1L-MoSi2N4/Al(111) / r2SCAN+rVV10 with HSE06 band edges (remark: this method failed a lab check: a barrier's change between two contacts, against spectra) / Schottky barrier Φn: 0.212 eV / Schottky barrier Φp: 2.17 eV
1L-antimonene/Mg(0001) / r2SCAN+rVV10 with HSE06 band edges (remark: this method failed a lab check: a barrier's change between two contacts, against spectra) / Schottky barrier Φn: 0.684 eV / Schottky barrier Φp: 0.785 eV